DFT results

Task: estimate the DFT (r2SCAN) result for hexagonal B₄HfV (space group P6/mmm, #191).
Answer: electrons per atom (filled shells, Hf 5d) 3.0, band centre from the Fermi level (filled shells, Hf 5d) -4.55 eV, electrons per atom (filled shells, V 3d) 3.9, band centre from the Fermi level (filled shells, V 3d) -3.35 eV, electrons per atom (filled shells, B 2p) 2.5 and band centre from the Fermi level (filled shells, B 2p) -5.86 eV

Task: estimate the DFT (r2SCAN) result for trigonal In₂Y₃Zn (space group P3̄m1, #164).
Answer: electrons per atom (filled shells, Y 4d) 2.2, band centre from the Fermi level (filled shells, Y 4d) -1.86 eV, electrons per atom (filled shells, Zn 3d) 10, band centre from the Fermi level (filled shells, Zn 3d) -7.23 eV, electrons per atom (filled shells, In 5s) 1.2 and band centre from the Fermi level (filled shells, In 5s) -5.90 eV

Q: What does DFT (r2SCAN) give for Sr2CaPd2 (space group P4/mbm)?
A: The electrons per atom (filled shells, Pd 4d) is 9.7 and the band centre from the Fermi level (filled shells, Pd 4d) is -2.55 eV.

Q: What does DFT (r2SCAN) give for BeMoN2 (space group P63mc)?
A: The electrons per atom (filled shells, Mo 4d) is 4.3, the band centre from the valence band top (filled shells, Mo 4d) is -4.21 eV, the electrons per atom (filled shells, N 2p) is 4.1 and the band centre from the valence band top (filled shells, N 2p) is -4.75 eV.

Task: estimate the DFT (r2SCAN) result for tetragonal Ca₂Ge₃Ni₄P (space group P4̄m2, #115).
Answer: electrons per atom (filled shells, P 3p) 3.9 and band centre from the Fermi level (filled shells, P 3p) -4.34 eV

Q: What does r2SCAN+rVV10 give for triclinic AlCl₅Hg (space group P1̄, #2)?
A: The electrons per atom (filled shells, Hg 5d) is 9.9, the band centre from the valence band top (filled shells, Hg 5d) is -5.19 eV, the electrons per atom (filled shells, Al 3p) is 1.4, the electrons per atom (filled shells, Cl 3p) is 5.5 and the band centre from the valence band top (filled shells, Cl 3p) is -1.57 eV.

Q: What does DFT (r2SCAN) give for monoclinic Ag₂Ca₈Sn (space group C2/m, #12)?
A: The electrons per atom (filled shells, Ag 4d) is 9.9, the band centre from the Fermi level (filled shells, Ag 4d) is -5.17 eV, the electrons per atom (filled shells, Sn 5s) is 1.8, the band centre from the Fermi level (filled shells, Sn 5s) is -7.10 eV, the electrons per atom (filled shells, Sn 5p) is 4.4 and the band centre from the Fermi level (filled shells, Sn 5p) is -1.76 eV.

Task: estimate the DFT (r2SCAN) result for Ta4InC3 (space group P63/mmc).
Answer: electrons per atom (filled shells, Ta 5d) 3.8, band centre from the Fermi level (filled shells, Ta 5d) -4.34 eV, electrons per atom (filled shells, In 5s) 1.1, band centre from the Fermi level (filled shells, In 5s) -6.57 eV, electrons per atom (filled shells, In 5p) 2.2 and band centre from the Fermi level (filled shells, In 5p) -4.03 eV